Computed values

| Formula | System | Method | Remark | Result |
|---|---|---|---|---|
| a free-standing (001) film of 6 cation layers cut from tetragonal (P42/nmc) ZrO2 | indexed on a 3.6 × 3.6 × 5.2 Å cell, with 1 H2O taken up on each face per 26 Å² cell | r²SCAN+rVV10 | not checked against measurements; the film left that phase as it relaxed, and what it became depends on the search; sensitive to the arrangement of H | magnitude of the difference between its faces' vacuum levels 0.00 eV |
| isolated slab with 8 metal-atom layers built from bulk P21/c HfO<sub>2</sub> in the (011) orientation | H<sub>2</sub>O coverage of 3 per 37 Å² on each side | PBEsol on r²SCAN+rVV10 geometries | not checked against measurements; sensitive to the arrangement of H | magnitude of the difference between its faces' vacuum levels 0.01 eV |
| isolated slab with 5 metal-atom layers built from bulk P21/c Hf<sub>0.5</sub>Zr<sub>0.5</sub>O<sub>2</sub> in the (-111) orientation | Hf and Zr on alternating planes, each surface covered with 4 HF per 44 Å² cell | LDA on r²SCAN+rVV10 geometries | not checked against measurements; sensitive to the arrangement of H | magnitude of the difference between its faces' vacuum levels 0.11 eV |
| (100) slab in vacuum with 6 cation layers cleaved from bulk θ-Al<sub>2</sub>O<sub>3</sub> (space group C2/m) | hkl for a 11.8 × 2.9 × 5.6 Å cell, 2×1 in-plane cell, +5 H<sub>2</sub>O per face per 33 Å² | r²SCAN+rVV10 | not checked against measurements; some molecules are loosely bound and turn easily; sensitive to the arrangement of H | magnitude of the difference between its faces' vacuum levels 0.03 eV; change in ionisation energy from the bare film (from the bulk band edge, mean of both faces) -2.27 eV |
| unsupported (101) slab of rutile TiO<sub>2</sub> (space group P42/mnm) containing 6 cation layers | 2×1 in-plane cell, uptake of 5 HF per face per 50 Å² | LDA on r²SCAN+rVV10 geometries | not checked against measurements; some molecules are loosely bound and turn easily; sensitive to the arrangement of H | magnitude of the difference between its faces' vacuum levels 0.00 eV |